Simulation summary

compound; space group; case; functional; remark; result
4H-CSi; P6_3mc, #186; Si_C-F_i, energetically preferred configuration in each charge state; HSE; not checked against measurements; "defect level E(+3/+1) − Ev, hydrostatic strain with ΔV/V₀ = -1.5% 0.747 eV; defect level E(+3/+1) − Ev, hydrostatic strain with ΔV/V₀ = +1.5% 0.642 eV; ε(+3/+1) − E_VBM at -2% biaxial (001) strain 0.454 eV; ε(+3/+1) − E_VBM at +2% biaxial (001) strain 0.769 eV; Fermi level above EV at which the stable charge state changes between +3 and +1, for the lowest-energy defect orientation at -1% strain under uniaxial stress along [100] 0.606 eV; Fermi level above EV at which the stable charge state changes between +3 and +1, for the lowest-energy defect orientation at +1% strain under uniaxial stress along [100] 0.694 eV"
monoclinic HfO2; P21/c; Lu on Hf's site next to S on O's site, in its lowest form at each charge; HSE; not checked against measurements; "defect level E(+1/-1) − Ev, hydrostatic strain with ΔV/V₀ = -1.5% 2.288 eV; defect level E(+1/-1) − Ev, hydrostatic strain with ΔV/V₀ = +1.5% 2.405 eV; ε(+1/-1) − E_VBM at -2% biaxial (001) strain 2.557 eV; ε(+1/-1) − E_VBM at +2% biaxial (001) strain 2.238 eV; Fermi level above EV at which the stable charge state changes between +1 and -1, at -1% strain under uniaxial stress along [100] 2.308 eV; Fermi level above EV at which the stable charge state changes between +1 and -1, at +1% strain under uniaxial stress along [100] 2.386 eV"
alpha-Al2O3; R-3c, #167; Ga_Al-Si_Al, energetically preferred configuration in each charge state; HSE; "its two charges lie on unlike sites or axes; not checked against measurements"; "defect level E(+1/-1) − Ev, hydrostatic strain with ΔV/V₀ = -1.5% 7.138 eV; defect level E(+1/-1) − Ev, hydrostatic strain with ΔV/V₀ = +1.5% 6.872 eV; ε(+1/-1) − E_VBM at -2% biaxial (001) strain 7.295 eV; ε(+1/-1) − E_VBM at +2% biaxial (001) strain 6.500 eV; Fermi level above EV at which the stable charge state changes between +1 and -1, for the lowest-energy defect orientation at -1% strain under uniaxial stress along [100] 7.055 eV; Fermi level above EV at which the stable charge state changes between +1 and -1, for the lowest-energy defect orientation at +1% strain under uniaxial stress along [100] 6.915 eV"
C; Fd-3m; Mg on C's site next to O on C's site, in its lowest form at each charge; HSE; the spin is unsure; "defect level E(0/-1) − Ev, hydrostatic strain with ΔV/V₀ = -1.5% 2.196 eV; defect level E(0/-1) − Ev, hydrostatic strain with ΔV/V₀ = +1.5% 2.172 eV; (0/-1) transition level above the valence band maximum under -2% biaxial (001) in-plane strain, for the lowest-energy orientation 2.002 eV; Fermi level above EV at which the stable charge state changes between 0 and -1, for the lowest-energy defect orientation at -1% strain under uniaxial stress along [110] 2.153 eV"